Computed values

orthorhombic Na<sub>2</sub>SiAs<sub>2</sub> (No. 72) by r2SCAN meta-GGA => electron density of states mass 1.2 m_e, effective density of conduction states at 300 K 3.1e+19 per cm³, distance to the next conduction band 0.79 eV, hole mass 1.3 m_e, hole density of states mass 2.4 m_e, effective density of valence states at 300 K 9.3e+19 per cm³